First-principles data

With phonons alone in r²SCAN, at 300 K, we obtain for Ti4Ag9C3 (space group R-3m) an electron mean free path λ at 300 K (r2SCAN) of 16.7 nm.